Computed values

W4S5Se3 (Pm, #6), Pm ordering, 35% unlike pairs by r2SCAN0 (remark: doubtful: it includes the strain energy of another functional's geometry) → energy per atom referenced to the Pm-ordered phase with 45% unlike pairs 6.444 meV per atom